Compound, Symmetry, Functional, ΔE_f [eV/atom]
InAl2P2Sb, "I-4m2, no. 119", LDA, -0.3
C2V3Mo, "P-3m1, no. 164", r2SCAN, -0.5
SrScGa, "P4/nmm, no. 129", r2SCAN, -0.5
Au2ZnAsS4, "I-42m, no. 121", r2SCAN, -0.1